Calculated properties

PBEsol+DMFT predicts that P substituting for C (site 1 of 2) in Zr4NiC3 (P63/mmc) (1 in 18) has a largest persistent d-electron local moment in the paramagnet of 0.061 Bohr magnetons and a maximum equal-time d-shell moment of 1.011 Bohr magnetons.

PBEsol+DMFT gives VCo2Ge (I4/mmm) a largest persistent d-electron local moment in the paramagnet of 0.580 Bohr magnetons, a maximum equal-time d-shell moment of 1.859 Bohr magnetons and a mass enhancement m*/m of 1.930.

PBEsol+DMFT gives WVS3Te (P3m1) a largest persistent d-electron local moment in the paramagnet of 0.746 Bohr magnetons and a maximum equal-time d-shell moment of 1.954 Bohr magnetons.

PBEsol+DMFT predicts that a Cd-on-Au substitution (Cd_Au) in TaFe4Au (F-43m) (1 in 4) has a largest persistent d-electron local moment in the paramagnet of 1.356 Bohr magnetons and a maximum equal-time d-shell moment of 2.161 Bohr magnetons.